First-principles data

| Compound | Symmetry | Case | Theory | Remark | Lattice thermal conductivity at 300 K (with only the defect's mass change) [W/(m K)] |
|---|---|---|---|---|---|
| 3C-SiC | F-43m | V on C's site, charge +3, V relaxed off the site, like an interstitial beside a vacancy, no free-carrier scattering, 1e20 defects/cm³ | HSE06 (partly with r2SCAN force constants) + T-matrix and Boltzmann transport | the same calculation in r2SCAN missed its lab check on dopants that give free carriers; may not be converged in the phonon mesh | 304 |